Simulation summary

| crystal | case | method | remark | thermodynamic transition level ε(+1/-1) relative to the Si valence band maximum [eV] |
|---|---|---|---|---|
| regular Si-Si bond with added OH near the interface of nitrided SiO2 on Si(001) | at a depth of 1.2 Å in the Si from interface 1 | TASK | one site in one model; a lower structure may be missing; the same calculation in HSE06 missed its lab check | 0.89 |